Simulation summary

monoclinic Ge2Mg2Se2STe (Cm) was studied in DFT-LDA (remark: doubtful: it includes the strain energy of another functional's geometry), where its Ge2Mg2S3Te–Ge2Mg2Se3Te mixing energy (Cm endmembers as reference) equals 7.123 meV atom⁻¹.